Calculated properties

CsK4CuO2Se (P4/mmm), uniaxial [001] strain of -1.5% by PBEsol -> calculated smallest direct gap 1.214 eV
YZn2Ge (P4/mmm), +2.4% biaxial strain in the (001) plane, other dimensions held by SCAN+rVV10 -> density of states within about 0.2 eV of the Fermi level 0.278 states/eV per atom, mean Fermi velocity 9.542 10⁵ m/s, energy relative to the unstrained cell 11.94 meV/atom, mean in-plane stress, positive in tension 4.808 GPa
CsRbAs2F8 (C2) by LDA -> mean electron mass 1.84 m_e
Zr-Ir compound ZrIr2 (Cmmm) by MACE-MPA-0 (machine-learned potential) -> energy of formation -0.75 eV/atom
ZrVCu2Ge4 (zirconium vanadium copper germanide) (P4mm) by HSE06 (remark: doubtful: it includes the strain energy of another functional's geometry) -> energy of formation -0.32 eV/atom
ScNbS4 (scandium niobium sulfide) (P2/c) by SevenNet-l3i5 (machine-learned potential) -> volume 21.5 Å³/atom
Ba-Rh-Ga compound BaRh2Ga3 (P6/mmm) by PBEsol (remark: without LO-TO splitting) -> top optical phonon 219 cm-1
Y3InZn2 (P4/mmm) by WC -> density of states within about 0.4 eV of the Fermi level 0.783 states/eV per atom
TiSi3C4 (P3m1), at 5 gigapascals by PBEsol -> calculated band gap 1.02 eV
Ta2V3Mo (R-3m) by PBEsol -> energy of formation -0.15 eV/atom
Cs2MgPbSe2S2 (C2) by SevenNet-l3i5 (machine-learned potential) -> volume 34.7 Å³/atom
Hf2PtS4Se2 (P3m1) by r²SCAN+D3(BJ) -> hole mass (harmonic mean over directions) 1.566 m_e
KLi6AsO6 (R-3m) by PET-OMAD-S (machine-learned potential) -> shear modulus (Hill average) 54.24 GPa, Young's modulus (Hill average) 136.1 GPa, elastic constant C11 161.6 GPa, elastic constant C12 67.68 GPa, elastic constant C13 44.76 GPa, elastic constant C33 196.5 GPa
Mg-Hf-Pd compound Mg2Hf2Pd (I4/mmm) by r2SCAN -> volume 20.3 Å³/atom
In3Ga2AsP4 (Imm2) by PET-MAD-S 1.6 (machine-learned potential) -> energy of formation -0.40 eV/atom
AuAlS2 (gold aluminum sulfide) (C2/c) by r2SCAN -> volume 19.0 Å³/atom